First-principles data

* Co2Ni3Ag in P4/mmm, no. 123, -1.5% biaxial strain in the (001) plane: rVV10 density of states within about 0.2 eV of the Fermi level 1.011 states/eV per atom, spin polarisation near the Fermi level -69.57 %, largest spin moment on one atom 1.678 μB
* CdHgZn4Se2Te4 in C2, no. 5: HSE06 volume 29 Å³/atom
* W2Mo2SSe7 in P3m1, no. 156: HSE06 (remark: doubtful: it includes the strain energy of another functional's geometry) formation energy -0.7 eV/atom
* SnSi2 in P2/m, no. 10: r²SCAN volume 25 Å³/atom
* SO2 in Aea2, no. 41, at 1 GPa: r2SCAN+D4 calculated band gap 2.7 eV
* ScSeF in P6_3/mmc, no. 194: PET-MAD-S 1.6 (machine-learned potential) shear modulus (Hill average) 51.58 GPa, Young's modulus (Hill average) 133.0 GPa, elastic constant C11 182.9 GPa, elastic constant C12 109.1 GPa, elastic constant C13 48.75 GPa, elastic constant C33 177.1 GPa
* Zn2SnSiP4 in I-4: MACE-MPA-0 (machine-learned potential) shear modulus (Hill average) 36.26 GPa, Young's modulus (Hill average) 93.73 GPa, elastic constant C11 112.3 GPa, elastic constant C12 55.63 GPa, elastic constant C13 59.37 GPa, elastic constant C33 103.8 GPa
* YPt3P in P4mm, no. 99, -1% biaxial strain in the (001) plane: r²SCAN density of states within about 0.2 eV of the Fermi level 0.396 states/eV per atom, energy relative to the unstrained cell 3.170 meV/atom, mean in-plane stress, positive in tension -3.084 GPa